First-principles data

Within DFT-LDA, Y8Sb3PTe4 in R-3m is found to have an average DOS within approximately ±0.4 eV of the Fermi level of 0.402 states/eV per atom. KBr2 in C2/m was studied in DFT (PBEsol), where its a-axis length equals 8.776 angstrom, its b equals 4.902 angstrom, its c-axis length equals 11.97 angstrom, its density ρ equals 2.716 g cm⁻³, its mean distance to the closest neighbouring atom equals 2.900 angstrom and its conventional-cell β equals 109.2 degrees. the Sn2Ge3SeTe4(11-20) surface in R3m (8.5 Å thick film) was studied in rev-vdW-DF2 (remark: doubtful: it includes the strain energy of another functional's geometry), where its specific surface energy equals 0.41 J m-2. the Pd3In(0001) surface in P63/mmc (9.1 Å thick film) was studied in hybrid DFT (HSE06) (remark: doubtful), where its average DOS within approximately ±0.2 eV of the Fermi level equals 0.444 states/eV per atom. Within PBEsol+DMFT, PdFe4Pt2 in Cm is found to have a highest long-lived on-site d-electron moment in the paramagnetic (PM) phase of 2.547 Bohr magnetons and a maximum equal-time d-shell moment of 2.788 Bohr magnetons. the Fe5Ga(100) surface in Cmmm (7.8 Å thick film) was studied in DFT (PBEsol), where its workfunction equals 4.89 eV. Within hybrid DFT (HSE06), the (010) surface of Sc2Se3 in P21/m (3.8 Å film) is found to have a valence band maximum below the vacuum level of 6.66 eV. ScGe3 in Cmcm was studied in DFT-LDA, where its average DOS within approximately ±0.2 eV of the Fermi level equals 0.349 states/eV per atom. Rb2TcBr2I4 in C2/m was studied in HISS, where its average DOS within approximately ±0.2 eV of the Fermi level equals 0.505 states/eV per atom. Mercury incorporated on the silver sublattice in CaAg2S2 in P-3m1 (1/18 substitution) was studied in r²SCAN+D3(BJ), where its substitution energy equals 1.13 eV. A neutral scandium-on-cobalt antisite defect in Sc3CoAu2 in P4/mmm (24-site supercell) was studied in hybrid DFT (HSE06), where its average DOS within approximately ±0.4 eV of the Fermi level equals 0.467 states/eV per atom, its spin polarization around the Fermi energy equals -0.97 %, its total magnetic moment per cell equals 1.542 Bohr magnetons and its maximum spin magnetic moment on a single atom equals 1.681 Bohr magnetons. Scandium incorporated on the tungsten sublattice in Ba2WO5 in Pnma (1/4 substitution) was studied in DFT (r2SCAN), where its total magnetic moment per cell equals 3 Bohr magnetons and its maximum spin magnetic moment on a single atom equals 0.861 Bohr magnetons. the Hf3Ti2TaN6(010) surface in C2/m (4.7 Å thick film) was studied in PET-MAD-S 1.6 (machine-learned potential), where its specific surface energy equals 2.92 J m-2. Within OFR2, the neutral lithium interstitial in Rb2TcF6 in P-3m1 (27-site supercell, all Δμ = 0 relative to the elemental phases) (remark: doubtful: it includes the strain energy of another functional's geometry) is found to have a formation energy of -2.11 eV. the In5As4Sb(100) surface in Imm2 (8.7 Å thick film) was studied in PET-OMAD-S (machine-learned potential), where its specific surface energy equals 0.48 J m-2. Within DFT (PBEsol), chlorine incorporated on the oxygen sublattice (next to 1 Ir and 1 W) in NbWIrO9 in P3 (1/27 substitution) is found to have a substitution energy of 0.65 eV. The (110) surface of Ni3ZnAl2 in P4/mmm (6.1 Å film) was studied in r²SCAN+rVV10, where its specific surface energy equals 1.97 J m-2. Within HSEsol, Mg5CrSi6O18 in P-1 (pair in the middle configuration) is found to have a calculated max. energy gap near EF of 3.577 eV, a calculated gap between the highest occupied and lowest unoccupied levels of 3.577 eV, a total magnetic moment per cell of 8 Bohr magnetons and a maximum spin magnetic moment on a single atom of 3.311 Bohr magnetons. Within optB88-vdW, the Ta5W3(110) surface in P4/mmm (6.8 Å thick film) is found to have a workfunction of 4.49 eV. Within DD-r²SCANH, As substituting for Ti in Sn2TiO4 in P42/mbc (1 in 4) is found to have a calculated gap between the highest occupied and lowest unoccupied levels of 0.000 eV. The (11-20) surface of Cr2InCl6 in P-31m (6.2 Å film) was studied in DFT (r2SCAN), where its magnetic moment per atom equals 0.78 μB/atom. Ti3GaO in Cmcm was studied in DFT (PBEsol), where its Debye temperature ΘD from the average sound velocity equals 524.1 K. Zinc incorporated on the germanium sublattice (6-fold site) in CaGe2O5 in Pbam (1/8 substitution) was studied in hybrid DFT (HSE06), where its substitution energy equals 5.05 eV. A neutral zinc-on-zirconium antisite defect in Zr4ZnGa in P4/mcc (24-site supercell) was studied in DFT (PBEsol) (remark: doubtful: the average over energy may be far from the value at the Fermi level itself, and can even change the other way), where its average DOS within approximately ±0.4 eV of the Fermi level equals 1.028 states/eV per atom.